Calculated properties

crystal & symmetry & functional & remark & result \\
\hline
CuSbAs₂ & #122 & r2SCAN with spin–orbit coupling & The undoped crystal's own electrons and holes change the coefficient by 10 μV/K or more up to 10²⁰ per cm³ at 300 K, up to 10²⁰ at 600 K and up to 10²¹ at 900 K, and the second set's often at heavier doping and lower temperature too. Those values hang on the overlap, and on giving electrons and holes the same relaxation time. r2SCAN can close a real gap. HSE06 gives these bands no gap & undoped carriers of each sign (300 K) 1.6e+20 per cm³; undoped carriers of each sign (600 K) 2e+20 per cm³; undoped carriers of each sign (900 K) 2.7e+20 per cm³ \\
La₂Zn₆Ge₃ & #189 & r2SCAN with spin–orbit coupling & The undoped crystal's own electrons and holes change the coefficient by 10 μV/K or more up to 10²⁰ per cm³ at 300 K, up to 10²⁰ at 600 K and up to 10²¹ at 900 K, and the second set's often at heavier doping and lower temperature too. Those values, of which some even have their sign reversed, hang on the overlap, and on giving electrons and holes the same relaxation time. r2SCAN can close a real gap. HSE06 gives these bands no gap & undoped carriers of each sign (300 K) 2.7e+20 per cm³; undoped carriers of each sign (600 K) 3.1e+20 per cm³; undoped carriers of each sign (900 K) 3.9e+20 per cm³ \\
SrPtGeO5 & C2/c & r2SCAN with spin–orbit coupling & The undoped crystal's own electrons and holes change the coefficient by 10 μV/K or more up to 10¹⁹ per cm³ at 600 K and up to 10²⁰ at 900 K, and the second set's often at heavier doping and lower temperature too. Those values, of which some even have their sign reversed, hang on the gap, and on giving electrons and holes the same relaxation time. r2SCAN usually makes a gap too narrow. HSE06 gives these bands a gap of 1.90 eV & undoped carriers of each sign (600 K) 8.2e+17 per cm³; undoped carriers of each sign (900 K) 1e+19 per cm³ \\
YSc₂N₃ & #164 & r2SCAN with spin–orbit coupling & The undoped crystal's own electrons and holes change the coefficient by 10 μV/K or more up to 10¹⁹ per cm³ at 600 K and up to 10²⁰ at 900 K, and the second set's often at heavier doping and lower temperature too. Those values, of which some even have their sign reversed, hang on the gap, and on giving electrons and holes the same relaxation time. r2SCAN usually makes a gap too narrow. HSE06 gives these bands a gap of 0.91 eV & undoped carriers of each sign (300 K) 1.5e+16 per cm³; undoped carriers of each sign (600 K) 1.5e+18 per cm³; undoped carriers of each sign (900 K) 9.7e+18 per cm³ \\